MACE-MPA-0 (machine-learned potential) gives ordered Na2Li2Hf0.5Ti0.5O4 in P-1, No. 2 a GH of 43.20 GPa, a VRH-averaged elastic modulus E of 107.0 GPa, a Poisson's ratio from the Hill-averaged bulk and shear moduli of 0.238, a vL (polycrystal) of 5.849 km s⁻¹, a polycrystalline transverse sound velocity of 3.429 km s⁻¹ and a Debye temperature from elastic wave velocities of 495.7 K. DFT-PBEsol gives KFeO6Cl in P312, No. 149 (at 5 gigapascals) a maximum site-projected spin moment of 1.514 μB. r2SCAN+D3(BJ) predicts that C4N5S3 in P-1 (at 4 GPa) has a largest S–ligand distance in the first coordination shell of 1.717 Å and a relative change in volume ΔV/V0 of -13.48 %. DFT-r2SCAN predicts that NaCl-type GaP has a formation energy from the elements of -0.02 eV atom⁻¹. In experiments on GaP (sphalerite, F-43m), the formation enthalpy is -0.529 eV/atom (298 K, dissociation pressure). rev-vdW-DF2 gives MnTe3 in P2_1/m, No. 11 a density of electronic states g(E) within roughly 0.2 eV on either side of the Fermi level of 0.554 states/eV per atom, a near-EF spin polarization of 16.42 % and a maximum site-projected spin moment of 2.622 μB. HLE17 predicts that ordered Sn2Si2H3Cl5 in P-1, No. 2 has a calculated minimum direct energy gap of 3.589 eV. PBEsol+DMFT predicts that Y3Pd4As4 in Immm, No. 71 has a max. long-lived d moment (PM state) of 0.019 μB, a highest instantaneous on-site magnetic moment of the d electrons of 0.745 μB and a m*/m_band of 1.014. N12-SX predicts that Ti2CrCN2 in Fmm2, No. 42 (at 8 gigapascals) has a maximum site-projected spin moment of 2.323 μB.